First-principles data

compound  symmetry  case  functional  remark  result
ordered Cs$_{0.75}$Rb$_{0.25}$F  #65  -0.75% [100] uniaxial strain  PBE  -  longest Rb bond length in the first coordination shell 2.958 Å; mean transverse strain ε$_{trans}$ 0.232 %
Ni1 Rb2 Te2  #71  -  PBE  -  longest Rb bond length in the first coordination shell 4.675 Å
Rb2 Se3  #36  -0.75% [010] uniaxial strain  PBEsol  -  longest Rb bond length in the first coordination shell 3.921 Å; mean transverse strain ε$_{trans}$ 0.221 %
ordered Rb$_{0.5}$K$_{0.5}$CuO$_2$  #38  biaxial ε$_∥$ = -0.8%, (001) plane  PBEsol  -  longest Rb bond length in the first coordination shell 2.863 Å; strain perpendicular to the (001) plane 0.618 %
RbAuSe  Cmcm  -  PBEsol  -  longest Rb bond length in the first coordination shell 4.076 Å
Rb2K3Cl5  C2/m  -2% biaxial strain in the (001) plane  PBEsol  -  longest Rb bond length in the first coordination shell 3.399 Å; strain perpendicular to the (001) plane 2.318 %
ordered Cs$_{0.5}$Rb$_{1.5}$Se$_3$  #8  biaxial ε$_∥$ = -1.5%, (001) plane  PBEsol  -  longest Rb bond length in the first coordination shell 3.918 Å; strain perpendicular to the (001) plane 1.336 %
ordered Rb$_{0.5}$Na$_{0.5}$HO  #6  +3% (001) biaxial strain, out-of-plane dimension fixed  PBE  doubtful  longest Rb bond length in the first coordination shell 3.679 Å